First-principles data

crystal & symmetry & theory & electron DOS effective mass [m_e] & conduction band effective density of states N_c at room temperature [cm^-3] & splitting between the lowest and second-lowest conduction bands [eV] & m_h [m_e] & hole density-of-states effective mass [m_e] & N_v at room temperature [cm^-3] \\
\hline
C9H18Cl4N3O2P3 & P-1 & r2SCAN+rVV10 & 5.5 & 3.2e+20 & 0.00 & 23 & 13 & 1.2e+21 \\
C14H10Br2HgN4S2 & C2/c & r2SCAN+rVV10 & 6.1 & 3.8e+20 & 0.00 & 3.6 & 4.9 & 2.7e+20 \\